According to PBEsol on HSE06 geometries, the Ga-vacancy pair (Ga_Al–V_Al) in wurtzite aluminum nitride (P6_3mc) (charge -2, spin 1/2, about Cs symmetry, nucleus: N with 4 Al at 1.89 to 1.90 Å, 2.89 Å from the atom with the most spin, mean of 2 alike) has an a_iso(¹⁴N) of 2.65 MHz, a dipolar hyperfine coupling T of ¹⁴N (A∥ = A_iso + 2T) of 2.21 MHz, a ¹⁴N quadrupole coupling constant e²qQ/h of -0.07 MHz and a local spin population from Voronoi analysis of 0.040 electrons.
At the r2SCAN on HSE06 geometries level, the Al-C pair (Al_Hf–C_O) in HZO (HfZrO4) (Pc) (polar orthorhombic phase, Hf and Zr in alternate (001) planes, charge 0, spin 1/2, on the O site with 2 Hf and 1 Zr at a mean 2.11 Å, about C1 symmetry, nucleus: Hf with 7 O at 2.09 to 2.28 Å, 3.11 Å from the atom with the most spin) shows a local spin population from Voronoi analysis of 0.008 electrons.
At the DFT (PBEsol) level, Co-for-Al substitution at the Σ7 (321)[-111] STGB of CsCl-type NiAl (A = 0.92 nm² per solute) (remark: not checked against measurements) shows a free-surface minus interface segregation energy per solute atom (Rice-Wang, negative = embrittling), with the solute at its as-cleaved surface site of 0.73 eV.
At the r2SCAN meta-GGA level, an O atom (bonded to 2 In, 1 Ga and 1 Zn; 3.81 Å from the defect) at interstitial H (charge -1; as a hydroxyl; nearest metals In at 2.7 Å, Zn at 2.7 Å, Zn at 2.7 Å, Ga at 2.9 Å and Zn at 3.0 Å) in amorphous In-Ga-Zn oxide (In:Ga:Zn = 2:1:2) (remark: such values missed their lab check; a learned potential made the glass; metals trap two of the electrons, and in HSE06 such forms are almost never as stable as charge +1; includes a lasting rearrangement of the glass) shows a ¹⁷O C_Q of -2.20 MHz and an electric-field-gradient (EFG) asymmetry η of 0.38.
At the PBE0-D3(BJ)/SMD//B3LYP-D4 level, F⁻ attack on a SiF3-N(CH3)2 cluster representing SiCN with Si–N bond rupture in aqueous medium (3 extra explicit H2O, [etchant] = 1 M, associative pathway) (remark: this method missed its lab check) shows a ΔG of the reactant complex vs. separated reactants (25 °C) of 40.0 kJ/mol, a Gibbs free energy at 25 °C of adduct intermediate Int1 referenced to the infinitely separated reactants of -5.7 kJ/mol, a relative Gibbs energy of the adduct INT2 (25 °C, separated reactants as zero) of 23.0 kJ/mol, a ΔG(separated reactants → adduct IM3) at 25 °C of -63.9 kJ/mol, a TS4 Gibbs energy ΔG referenced to the separate reactants at 25 °C (Si–N bond rupture) of -32.1 kJ/mol and a Gibbs free energy of the product complex relative to the separated reactants at 25 °C of -68.8 kJ/mol.
According to DFT (PBEsol), a free-standing 1.8 nm thick (111) film of Ni (Fm-3m) (9 atomic layers, 300 K, current along [10-1]) (remark: not checked against measurements) has a ballistic conductance per unit width at E − E_F = -0.2 eV of 37.3 G₀/nm, a ballistic conductance per unit width at E − E_F = -0.1 eV of 37.6 G₀/nm, a ballistic conductance per unit width at E − E_F = +0.1 eV of 39.0 G₀/nm and a ballistic conductance per unit width at E − E_F = +0.2 eV of 35.5 G₀/nm.
At the r2SCAN meta-GGA level, an O atom (bonded to 3 In and 1 Ga; 3.21 Å from the defect) at an O vacancy holding one H (charge +1; as H on metal; the missing O was bonded to 3 In and 1 Zn; nearest metals In at 2.0 Å, Zn at 2.0 Å, In at 2.3 Å, In at 2.4 Å and Ga at 3.2 Å) in non-crystalline In–Ga–Zn oxide with [In]:[Ga]:[Zn] = 2:1:1 (remark: such values missed their lab check; a learned potential made the glass) shows a ¹⁷O C_Q of 1.72 MHz and an electric-field-gradient (EFG) asymmetry η of 0.88.
According to RPBE, hcp Ru (10-12)[1-210] symmetric tilt grain boundary containing Ga (A = 0.69 nm² per solute) (remark: the same calculation in r2SCAN missed its lab check) has a ΔE_seg for the most stable segregation site, bulk Ru substitutional reference (negative = attractive) of -0.56 eV.
At the r2SCAN+rVV10 level, the etch step (*Ge)2GeF2 + Cl(g) → (*Ge)GeClF2 + *Ge• (Cl• breaking the Ge-Ge back bond; once the site has reacted with 1 F2) on Ge(111) with one F on each top Ge atom (simulation cell with a 1.25 nm² cross-section parallel to the surface) (remark: an adsorbed atom starts beneath the surface; the path was followed in a higher electronic state) shows a new Ge–Cl bond length in the product of 2.10 Å.
At the DFT (PBEsol) level, the band of the Hf-N stretch of NH bonded to Hf and Si (one mode per cell) at the reacting site after the step N-H* + HfCl4 → N-HfCl3* + HCl on Si(100)-(2×1):H,NH2 (one of each per dimer, NH2 at the same end of every dimer in a row) (cell covering 1.2 square nanometres) (remark: not checked against measurements; the product may have lower forms; rough, from few k-points) shows an in-plane IR intensity per cell (x + y) of 140 km/mol.
At the HSE06 hybrid DFT level, interstitial H near the interface of amorphous Al2O3 on ZnO(11-20) (2.3 Å into ZnO from interface 1, charge +1 configuration bonded to 1 O, charge -1 configuration bonded to 2 Zn) (remark: one site in one model) shows a total spin magnetisation in charge state 0 of 1 Bohr magnetons, a H–Zn bond length, the shortest bond of the H atom, in charge state 0 of 1.923 Å, a net atomic charge on the H atom from IAO population analysis, charge state 0 of -0.16 e and a Hirshfeld spin on the main spin-bearing atom, H, q = 0 of 0.38 Bohr magnetons.
According to HSE06 hybrid DFT, Pt on Si's site near the interface of pseudomorphic Si0.75Ge0.25 on Si(001) (1.9 Å into the Si from interface 1, at a site bonded to 4 Si) (remark: one site in one model; shallow levels aren't counted) has a stable defect charge at E_F − E_V = 0, with E_V that of Si0.75Ge0.25 of 1 e and a stable charge q at the Si0.75Ge0.25 conduction-band edge Fermi level position of -1 e.
At the rev-vdW-DF2 level, Al(CH3)2ClI adsorbed on Al-terminated D023-ZrAl3(110) shows a d(Cl_ads–Al_surf), shortest of 2.41 Å, a d(I_ads–Al_surf), shortest of 2.79 Å, a length of the Al–C bond in the adsorbed state of 1.95 Å, a length of the Al–Cl bond in the adsorbed state of 2.31 Å and a length of the Al–I bond in the adsorbed state of 2.73 Å.
According to r2SCAN meta-GGA, P_Si at the (211) twin boundary in C11b MoSi2 (most compressed Si substitutional site, solute coverage 1/0.85 nm⁻²) (remark: not checked against measurements) has a ΔE_seg from a substitutional site in bulk MoSi2 (negative = attractive) of -0.29 eV.
According to HSE06 hybrid DFT, F on O's site next to a vacancy of O in alpha-Al2O3 (R-3c) (net spin 0 μB at charge -1 and 1 μB at charge -2) (remark: the same atoms are lower as another defect; from an extrapolated curve; such values missed their lab check) has a reorganisation energy λ for q = -2, starting at the q = -1 equilibrium geometry of 1.30 eV and a mean number of phonons emitted (Huang–Rhys factor) on relaxing in charge state -2 from the charge -1 geometry of 22.
According to r2SCAN+rVV10 with HSE06 band edges, P in an interstitial position (P_i) in orthorhombic antimony triselenide (atoms exchanged with reservoirs of the pure elements) (remark: a lower state may be missing; not checked against measurements) has a midgap formation energy of 1.28 eV and an equilibrium charge state for a mid-gap Fermi level of 3 e.
According to r2SCAN+rVV10 on rev-vdW-DF2 geometries, an ordered monolayer of the carboxylic acid C7HF5O2 (R-COOH → RCOO* + ½ H2, R = pentafluorophenyl) on bare W(110) (2.83 molecules per nm², 1 per cell) (remark: not checked against measurements) has a bare-substrate work function of 5.03 eV.
According to r2SCAN+rVV10//rev-vdW-DF2, Cu(iPr-amd) adsorbed on Al-terminated θ-CuAl2(001) precovered with 16.4 H per nm² (1.83 nm² cell, iPr-amd: N,N'-diisopropylacetamidinate) (remark: the same calculation in rev-vdW-DF2 missed its lab check on clean surfaces; the surface itself rearranges; the layer rearranges into a higher form than its reference, and a lower one may exist; may include a further rebuilding of the surface) has an energy of adsorption (negative = exothermic) of -4.48 eV and an adsorption energy difference from the bare surface (positive if weaker) of 0.19 eV.
At the r2SCAN ΔSCF on r2SCAN+rVV10 geometries level, a surface Ga atom (bonded to 3 N, and to F of the adsorbate; 0.1 Å above the adsorbate-free surface's top heavy atom; one of 2 alike) beside reacted SF6 (split into F3S (on N), F (on N) and 2 × F (on Ga)) on clean (10-10)-oriented GaN surface (surface coverage 1.01 nm⁻²) (remark: its lab check passed, but had no case like this; other products may be lower) shows a ΔBE(Ga 2p3/2) vs. the substrate peak of 0.43 eV, an initial-state term of ΔE_B(Ga 2p3/2) relative to the substrate line of -0.11 eV and a final-state term of ΔE_B(Ga 2p3/2) relative to the substrate peak of 0.54 eV.
According to HSE06 on r2SCAN geometries, a Zn atom (bonded to 4 O at 1.94 to 2.08 Å) (the lower in coupling of 2 such) in non-crystalline In–Ga–Zn oxide with [In]:[Ga]:[Zn] = 1:2:1 (pristine, quenched model 7) (remark: such values missed their lab check; a learned potential made the glass) has a nuclear quadrupole coupling constant C_Q of ⁶⁷Zn of 15.3 MHz.
According to DFT (PBEsol), the band of the rock of CH3 bonded to Si (the highest in wavenumber of 3 such; 3 modes per cell) at the reacting site before the step O-SiMe3* + ZrCl4 → O-ZrCl3* + SiMe3Cl (earlier: SiMe3(NMe2) binds at O-H and loses NMe2 as HNMe2) on α-cristobalite SiO2(101) with 4.9 single silanols per nm² (1.6 nm² cell) (remark: not checked against measurements; rough, from few k-points) has an in-plane IR intensity per cell (x + y) of 370 km/mol.
According to r2SCAN molecular dynamics, a recoiling N atom in Si2N2O (sinoite structure, axes c < b < a, bonded to 3 Si, 200-atom cell at 0 K, kicked along [0.71 -0.33 1], 32° from pointing at a bonded neighbour, on a line that passes 0.9 Å from the Si atom 1.4 Å ahead, one trajectory after a recoil of 29.7 eV) has a primary knock-on atom (PKA) kinetic energy E_k at a simulation time of 2.78 fs of 22.92 eV, a primary knock-on atom (PKA) kinetic energy E_k at a simulation time of 3.93 fs of 17.46 eV, a primary knock-on atom (PKA) kinetic energy E_k at a simulation time of 5.16 fs of 14.22 eV, a primary knock-on atom (PKA) kinetic energy E_k at a simulation time of 8.13 fs of 14.35 eV, a primary knock-on atom (PKA) kinetic energy E_k at a simulation time of 12.14 fs of 11.85 eV and a primary knock-on atom (PKA) kinetic energy E_k at a simulation time of 17.37 fs of 9.70 eV.
At the HSE06 on r2SCAN geometries level, an O atom (bonded to 2 In and 1 Ga at 1.84 to 2.23 Å) in amorphous indium gallium oxide with an atomic In:Ga ratio of 1:5 (pristine, quenched model 6) (remark: such values missed their lab check; a learned potential made the glass) shows a ¹⁷O C_Q of 6.34 MHz.
At the r2SCAN+rVV10//rev-vdW-DF2 level, SiCl2I* dissociation to SiCl2* and I* on NiSi(010) with mixed Ni/Si termination (indexed with b < a < c) (remark: the same calculation in rev-vdW-DF2 missed its lab check) shows a reaction barrier measured from the adsorbed reactant of 0.15 eV.